Calculated properties

Calculations on marcasite-type osmium ditelluride with r2SCAN+rVV10 yield a bulk elastic modulus of 135 GPa. Calculations on mercuric sulfide (C2/c) with r²SCAN yield a bulk elastic modulus of 19 GPa. As measured, HgS (α (cinnabar), P3121) has a bulk modulus of 19.4 GPa (298 K).